DFT results

r2SCAN run on RbNa2NbO4 (space group I-42m) finished: elastic constant C33 = 47.60 GPa, elastic constant C44 = 16.86 GPa, Poisson's ratio (Hill average) = 0.301, longitudinal speed of sound in a polycrystal = 4.392 km/s, transverse speed of sound in a polycrystal = 2.342 km/s, elastic Debye temperature = 304.4 K